Computed values

crystal; functional; remark; result
Ti0.48La0.35Hf0.17Ox glass; r2SCAN+rVV10; a learned potential made the glass; "harmonic specific heat at 100 K 0.174 kJ/(kg K); harmonic specific heat at 150 K 0.260 kJ/(kg K); harmonic specific heat at 200 K 0.327 kJ/(kg K); harmonic specific heat at 250 K 0.375 kJ/(kg K); harmonic specific heat at 300 K 0.411 kJ/(kg K); harmonic specific heat at 400 K 0.456 kJ/(kg K)"
amorphous Si54N25H21 at 2.555 g/cm³; r2SCAN+rVV10; a learned potential made the glass; "harmonic specific heat at 100 K 0.243 kJ/(kg K); harmonic specific heat at 150 K 0.410 kJ/(kg K); harmonic specific heat at 200 K 0.556 kJ/(kg K); harmonic specific heat at 250 K 0.677 kJ/(kg K); harmonic specific heat at 300 K 0.775 kJ/(kg K); harmonic specific heat at 400 K 0.918 kJ/(kg K)"
SnZrOx glass (Sn:Zr = 73:27); r2SCAN+rVV10; a learned potential made the glass; "harmonic specific heat at 500 K 0.466 kJ/(kg K); harmonic specific heat at 600 K 0.481 kJ/(kg K)"
Co–B–P glass (66 at.% Co, 23 at.% B and 11 at.% P); DFT (r2SCAN); a learned potential made the glass; "harmonic specific heat at 500 K 0.518 kJ/(kg K); harmonic specific heat at 600 K 0.529 kJ/(kg K)"
amorphous Ca55Mg45; DFT (r2SCAN); a learned potential made the glass; "harmonic specific heat at 500 K 0.745 kJ/(kg K); harmonic specific heat at 600 K 0.748 kJ/(kg K)"
silicon-carbon glass (31 at.% Si and 69 at.% C, density 2.896 g/cm³); r2SCAN+rVV10; a learned potential made the glass; "harmonic specific heat at 500 K 1.07 kJ/(kg K); harmonic specific heat at 600 K 1.16 kJ/(kg K)"
amorphous Si oxynitride with 14% N; r2SCAN+rVV10; "a learned potential made the glass; the cells have voids"; "harmonic specific heat at 500 K 0.967 kJ/(kg K); harmonic specific heat at 600 K 1.03 kJ/(kg K)"
Zn0.73Hf0.2Ga0.07Ox glass; r2SCAN+rVV10; a learned potential made the glass; "harmonic specific heat at 500 K 0.469 kJ/(kg K); harmonic specific heat at 600 K 0.482 kJ/(kg K)"
As–S glass (39 at.% As and 61 at.% S); r2SCAN+rVV10; a learned potential made the glass; "harmonic specific heat at 100 K 0.285 kJ/(kg K); harmonic specific heat at 150 K 0.367 kJ/(kg K); harmonic specific heat at 200 K 0.415 kJ/(kg K); harmonic specific heat at 250 K 0.444 kJ/(kg K); harmonic specific heat at 300 K 0.462 kJ/(kg K); harmonic specific heat at 400 K 0.482 kJ/(kg K)"
Si0.61Li0.25B0.14Ox glass; r2SCAN+rVV10; a learned potential made the glass; "harmonic specific heat at 100 K 0.300 kJ/(kg K); harmonic specific heat at 150 K 0.473 kJ/(kg K); harmonic specific heat at 200 K 0.620 kJ/(kg K); harmonic specific heat at 250 K 0.742 kJ/(kg K); harmonic specific heat at 300 K 0.844 kJ/(kg K); harmonic specific heat at 400 K 0.999 kJ/(kg K)"
TiBaOx glass (Ti:Ba = 82:18); r2SCAN+rVV10; a learned potential made the glass; "harmonic specific heat at 500 K 0.669 kJ/(kg K); harmonic specific heat at 600 K 0.693 kJ/(kg K)"
arsenic-selenium glass (10 at.% As and 90 at.% Se); r2SCAN+rVV10; a learned potential made the glass; "harmonic specific heat at 500 K 0.312 kJ/(kg K); harmonic specific heat at 600 K 0.314 kJ/(kg K)"